Computed values

HSE06@PBE gives MgBe2H6 in C222, No. 21 a calculated band-gap energy of 6.0 eV.